lone Rh ad-atom on Cu(110) by transition-state theory on RPBE with r2SCAN+rVV10's prefactor (remark: the same calculation in r2SCAN+rVV10 missed its lab check on barriers; the prefactor is assumed, and may be tenfold off) → rate per path of exchange with a surface atom (25 °C) 8.6e+06 s⁻¹, rate per path of exchange with a surface atom (100 °C) 1.1e+08 s⁻¹, rate per path of exchange with a surface atom (250 °C) 1.9e+09 s⁻¹, rate per path of exchange with a surface atom (400 °C) 9.2e+09 s⁻¹
bare Mo(110) surface, acetic acid adsorbed, surface cell area 1.12 nm² by r2SCAN+rVV10 (remark: the adsorbed molecule has a nearly broken bond) → change in the cell's dipole moment on adsorption (positive if its positive end points outward) 0.39 e Å, change in work function on adsorption -0.65 eV, zero-point correction to the adsorption energy -0.02 eV, harmonic entropy of adsorption (250 °C, 1 bar) -200 J/(mol K)
gas-phase dissociative ionization e⁻ + IrCp(CO)(PMe3) → IrCp(PMe3) + CO⁺ + 2 e⁻ by B2GP-PLYP-D3(BJ)//ωB97X-D3(BJ) (remark: not checked against measurements) → thermochemical threshold energy at 0 K 17.52 eV
H-saturated Si0.5Ge0.5(100)-(2×1) with one H per dimerized surface atom, band of the Si-Si stretch of Si bonded to three C and Si (mixed with the motion of the slab's own bonds; one mode per cell) at the reacting site after the step Si-H* + SiMe3(NMe2) → Si-SiMe3* + HNMe2, 1.2 nm² surface cell by PBEsol (remark: not checked against measurements; one random arrangement of the alloy; the product may have lower forms) → infrared intensity (per cell, field normal to the surface) 0.0 km/mol
amorphous CaMgSi2O6, reaction Si-O + H2O → Si-OH + H-O of one molecule with one Si-O bond, at one 1.62 Å bond picked as typical, with the attacked Si bonded to 4 O, and the leaving O to 1 Si and 2 Ca at angles of 94° and 108° to the bond by r2SCAN+rVV10 (remark: a learned potential made the glass; other bonds change too; the highest of 2 saddles; a higher saddle may lie on the way) → zero-point correction to the transition-state energy (relative to the free gas and the empty glass) 0.01 eV
one Ga atom on free-standing monolayer 1H-NbS2 with one S vacancy in the upper face, where it lands from below by rev-vdW-DF2 → Bader charge of Ga 0.65 e, Hirshfeld moment of Ga 0.00 μB, net spin moment 0 μB, shortest Ga-S distance 2.65 Å, shortest Ga-Nb distance 3.36 Å
dissociative electron attachment to gas-phase YH3 yielding H⁻ and YH2 by B2GP-PLYP-D3(BJ)//ωB97X-D3(BJ) (remark: not checked against measurements) → thermochemical threshold energy at 0 K 2.45 eV
amorphous indium gallium zinc oxide with an atomic ratio of In:Ga:Zn = 1:1:2, O atom (bonded to 2 In and 1 Ga; 2.47 Å from the defect) at an O vacancy (charge 0; the missing O was bonded to 1 In and 2 Ga; nearest metals Ga at 1.5 Å, Ga at 1.6 Å, In at 2.3 Å, Zn at 3.1 Å and Ga at 3.4 Å) by r2SCAN (remark: such values missed their lab check; a learned potential made the glass; the sign means little, as η is near 1) → quadrupole coupling C_Q of ¹⁷O 5.20 MHz, field-gradient asymmetry η 0.94
amorphous In-Zn oxide (In:Zn = 5:1), In atom (bonded to 5 O and 1 H; to 5 O without the defect; 2.02 Å from the defect) at interstitial H (charge -1; as H on metal; nearest metals In at 2.0 Å, In at 2.0 Å, In at 2.7 Å, In at 3.1 Å and In at 3.2 Å) by r2SCAN (remark: not checked against measurements; a learned potential made the glass; usually not the lowest form at this charge; includes a lasting rearrangement of the glass; without the cell's charged background, about 0.2 eV higher per unit of positive charge; with the core hole its sign may differ) → initial-state In 1s binding-energy shift (relative to its element's mean in the defect-free film) 0.11 eV, initial-state In 1s binding-energy shift (relative to the same atom without the defect) 0.35 eV
vapor-phase ligand metathesis of IrH(CO)4 with SiH2Cl2 giving IrCl(CO)4 and SiH3Cl by transition-state theory with Eckart tunneling on PW6B95-D3(BJ)//ωB97X-D3(BJ) (remark: not checked against measurements; part of the path wasn't followed, so the barrier may be higher) → log10 of the rate constant in cm³ molecule⁻¹ s⁻¹ (100 °C, high-pressure limit) -36.7, log10 of the rate constant in cm³ molecule⁻¹ s⁻¹ (200 °C, high-pressure limit) -31.9, log10 of the rate constant in cm³ molecule⁻¹ s⁻¹ (300 °C, high-pressure limit) -28.8, log10 of the rate constant in cm³ molecule⁻¹ s⁻¹ (400 °C, high-pressure limit) -26.6
the reaction SiClI2* → SiClI* + I* on Si-terminated TiSi(210) (axes b < c < a) by optB88-vdW//rev-vdW-DF2 (remark: not checked against measurements) → reaction energy (each species adsorbed separately) -0.12 eV
GeSi3 (P-4m2), Pb on Si's site, an ordered alloy, on the 2g site with 2 Si + 2 Ge neighbours at a mean 2.38 Å by HSE06 → distance from the Pb atom to its nearest neighbour, Si (charge 0) 2.57 Å, displacement of the Pb atom from the lattice site (charge 0) 0.01 Å
CH3NHCHCH adsorbed on Co/Si-terminated CoSi(100) by rev-vdW-DF2 → shortest bond from adsorbate C to surface Si 1.87 Å, shortest bond from adsorbate C to surface Co 2.10 Å, C-C bond length within the adsorbate 1.40 Å, longest C-N bond length within the adsorbate 1.45 Å
tetragonal molybdenum disilicide (110) (#139), axes: 3.2 × 3.2 × 7.9 Å by optB88-vdW//rev-vdW-DF2 (remark: not checked against measurements) → surface energy 2.25 J/m2
Rh cluster with 4 atoms on Ta(110), energetically best arrangement flat on the substrate by r2SCAN+rVV10 → shortest Rh-Rh distance within the cluster 2.83 Å, shortest distance to a surface Ta atom 2.46 Å, net Bader charge on the cluster -3.39 e, net Hirshfeld spin moment on the cluster 0.0 μB, adhesion energy against the free cluster frozen in this shape (positive if bound) 22.76 eV
MgO(111) pre-hydroxylated to 13.1 bridging OH/nm², with 9.8 OH/nm² subsequently displaced by Cl, reaction OH(surface) + 1/2 Cl2(g) → Cl(surface) + 1/2 O2(g) + 1/2 H2(g), 0.92 nm² supercell by RPBE//r2SCAN+rVV10 (remark: not checked against measurements; a rebuilt layer, which a real surface needn't reach; this coverage is unstable against its neighbours, or a lower structure was missed) → mean reaction energy (from zero up to this coverage) 1.67 eV
otherwise H-terminated 4H-SiC(000-1) with bilayer steps, reaction CH3* + H* → CH4(g) (recombinative desorption) at two neighbouring atoms of a step's edge (Si-CH3 and Si-H), 2.62 nm² supercell by transition-state theory on RPBE//r2SCAN+rVV10 (remark: r2SCAN+rVV10 missed its lab check on barriers; a spin crossing wasn't calculated; a state with two lone dangling bonds may have a lower, spin-polarized form) → log10 of the rate constant of crossing the barrier in s⁻¹ (1100 °C) 1.8, log10 of the rate constant of crossing the barrier in s⁻¹ (1350 °C) 3.6, log10 of the rate constant of crossing the barrier in s⁻¹ (1600 °C) 4.9
wurtzite gallium nitride, hydrogen interstitial defect next to a nitrogen vacancy defect, charge +1, spin 1/2, about Cs symmetry, nucleus: Ga with 4 N at 1.94 to 1.95 Å, 3.12 Å from the atom with the most spin, mean of 2 alike by HSE06 (remark: this charge is never the stable one) → net spin on the atom (in its Voronoi cell) 0.007 electrons, net s spin on the atom (in its PAW sphere) 0.003 electrons, net p spin on the atom (in its PAW sphere) 0.004 electrons, net d spin on the atom (in its PAW sphere) 0.001 electrons
otherwise H-covered Si(110), reaction AlCl3(g) → AlCl2* + Cl* (dissociative adsorption) at two bonded surface atoms (bare Si and bare Si), 1.25 nm² cell by RPBE//r2SCAN+rVV10 (remark: not checked against measurements) → reaction energy (from the separated reactants to the product) -1.17 eV
InCl3 on clean α-Al2O3(0001), molecular adsorption, coverage 0.73 nm⁻² by HSE06-D3//r2SCAN+rVV10 (remark: not checked against measurements; counts from the monomer, though the vapour can be largely dimers) → adsorption energy (negative if bound) -5.05 eV
cristobalite-like GeSe2 (I-42d), H on Se's site by r2SCAN+rVV10 → distance from the H atom to its nearest neighbour, Ge (charge +1) 1.54 Å, displacement of the H atom from the lattice site (charge +1) 0.79 Å, distance from the H atom to its nearest neighbour, Ge (charge 0) 1.80 Å, displacement of the H atom from the lattice site (charge 0) 0.95 Å, distance from the H atom to its nearest neighbour, Ge (charge -1) 1.55 Å, displacement of the H atom from the lattice site (charge -1) 0.89 Å
a-InGaZnO4 model prepared by cooling at 270 K/ps, O atom (neighbours Ga at 1.80 Å (which has 3 O), Zn at 1.94 Å (5 O), In at 2.11 Å (6 O); 2.75 Å from the defect) at an O vacancy (charge +1; the missing O was bonded to 1 In, 1 Ga and 2 Zn; nearest metals Ga at 1.8 Å, Zn at 2.1 Å, In at 2.3 Å, Zn at 2.7 Å and Ga at 3.5 Å) by LAK on r2SCAN geometries (remark: a learned potential made the glass; it may ionize in a larger cell; this form is never the stable one in HSE06) → net s spin on the atom (in its PAW sphere) 0.005 electrons, net p spin on the atom (in its PAW sphere) 0.076 electrons
amorphous In-Ga-Zn oxide (In:Ga:Zn = 10:1:1), O atom (bonded to 4 In; 3.23 Å from the defect) at an O vacancy (charge 0; the missing O was bonded to 3 In; nearest metals In at 1.9 Å, In at 2.0 Å, In at 2.3 Å, In at 3.5 Å and In at 3.8 Å) by HSE06 on r2SCAN geometries (remark: such values missed their lab check; a learned potential made the glass; it may ionize in a larger cell) → quadrupole coupling C_Q of ¹⁷O 1.91 MHz
dissociation of adsorbed CH3CCHC into adsorbed CH2CCHC and H on Ru(10-11) by harmonic transition-state theory on RPBE//rev-vdW-DF2 → log10 of the forward rate constant in s⁻¹ (200 °C) 8.4, log10 of the forward rate constant in s⁻¹ (300 °C) 9.2, log10 of the forward rate constant in s⁻¹ (400 °C) 9.7, log10 of the backward rate constant in s⁻¹ (300 °C, per site at unit coverages) 7.3
the reaction Al(CH3)2Cl* → Al(CH3)2* + Cl* on W(110) by RPBE//rev-vdW-DF2 (remark: it probably has a faster way to split) → activation barrier from the adsorbed reactant 0.07 eV, energy of the transition state relative to the gas-phase reactant -0.91 eV
bare Pt(111), reaction Ru(tmm)(CO)3 → Ru(tmm)(CO)2* + CO* (Ru(tmm)(CO)3 = tricarbonyl(trimethylenemethane)ruthenium) at a full inhibitor layer of trimethoxy(propyl)silane (bound by Si(nPr)(OMe)3 → SiC6H15O3* + ½ H2; 1.8 per nm²), 1.67 nm² cell by rev-vdW-DF2//r2SCAN+rVV10 (remark: not checked against measurements; the inhibitors move aside, over an unknown barrier) → reaction energy (from the separated reactants to the adsorbed products) -0.38 eV
amorphous indium gallium zinc oxide with an atomic ratio of In:Ga:Zn = 2:1:1, In atom (neighbours O at 2.07, 2.09, 2.10, 2.17 and 2.38 Å; nearest metal Ga at 3.17 Å; 2.52 Å from the defect) at an O vacancy (charge +1; the missing O was bonded to 2 In and 2 Zn; nearest metals Zn at 1.9 Å, Zn at 2.0 Å, In at 2.4 Å, In at 2.5 Å and Ga at 3.3 Å) by LAK on r2SCAN geometries (remark: not checked against measurements; a learned potential made the glass; it may ionize in a larger cell; the isotropic part lacks core polarization; this form is never the stable one in HSE06) → isotropic ¹¹⁵In hyperfine coupling 163 MHz, principal ¹¹⁵In hyperfine value (smallest in size) 161 MHz, principal ¹¹⁵In hyperfine value (middle in size) 162 MHz, principal ¹¹⁵In hyperfine value (largest in size) 165 MHz
the gas-phase reaction Ta2F10 → 2 TaF5 by optB88-vdW//PBE0-D3(BJ) (remark: not checked against measurements) → dissociation enthalpy at 298 K 89.2 kJ/mol
orthorhombic ZrAl (#63), interstitial aluminum by PBEsol + dilute-defect thermodynamics (remark: not checked against measurements) → effective formation energy at low temperature (stoichiometric crystal) 2.57 eV
a-Si3N4 with 4.3 NH2/nm² and 4.3 NH/nm², reaction RuO4 → RuO4* (in which the surface's Si-N bond parts) at a full inhibitor layer of trichloro(propyl)silane (bound by Si(nPr)Cl3 + H* → SiC3H7Cl2* + HCl; 2.6 per nm²), 1.16 nm² slab cell, gas phase at 10 Pa by transition-state theory on HSE06-D3(BJ)//r2SCAN+rVV10 (remark: not checked against measurements; from a constrained structure, not a true saddle; its edge-sharing tetrahedra may be unusually reactive; its electronic state is in doubt; one patch of a glass that a learned potential made; the final products' energy is unknown; the slab has a lower form; with estimated vibrations) → log10 of the net rate per site in s⁻¹, ignoring competing reactions (150 °C) -46.5, log10 of the net rate per site in s⁻¹, ignoring competing reactions (250 °C) -37.5, log10 of the net rate per site in s⁻¹, ignoring competing reactions (350 °C) -31.3
amorphous In-Ga-Zn oxide (In:Ga:Zn = 1:2:1), O atom (bonded to 1 Ga and 2 Zn; 3.37 Å from the defect) at an O vacancy (charge 0; the missing O was bonded to 1 In and 2 Ga; nearest metals Ga at 1.4 Å, In at 1.7 Å, Ga at 2.9 Å, Zn at 3.3 Å and Ga at 3.4 Å) by HSE06 on r2SCAN geometries (remark: such values missed their lab check; a learned potential made the glass) → quadrupole coupling C_Q of ¹⁷O 4.62 MHz
Ru(OH)⁻ formation by electron attachment to gas-phase RuCl(OH) with loss of a neutral chlorine atom by CCSD(T)//ωB97X-D3(BJ) (remark: not checked against measurements; a ground state's spin is unsure) → thermochemical threshold energy at 0 K 3.07 eV